Simulation summary

GeSiC₂ (P-6m2), +1% uniaxial strain parallel to [1-100]; r2SCAN+D3(BJ); lattice constant a: 3.168 Å; c: 6.989 Å; density: 3.433 g/cm³; mean nearest-neighbour distance: 1.821 Å; distance from silicon to the closest atom in its first coordination shell: 1.820 Å; d_max from Si to its first coordination shell: 1.828 Å
GdSnO (P4/nmm); PBEsol; lattice constant a: 3.934 Å; c: 7.847 Å; density: 7.983 g/cm³; mean nearest-neighbour distance: 2.520 Å
Ba₂TaSnO₆ (P4/mmm), -1.5% uniaxial strain parallel to [110]; r2SCAN; lattice constant a: 4.133 Å; c: 8.446 Å; density: 7.717 g/cm³; mean nearest-neighbour distance: 2.201 Å; distance from tin to the closest atom in its first coordination shell: 2.066 Å; d_max from Sn to its first coordination shell: 2.261 Å
Sc₄SnN₂S (P-6m2); r2SCAN; lattice constant a: 3.329 Å; c: 13.06 Å; density: 4.753 g/cm³; mean nearest-neighbour distance: 2.402 Å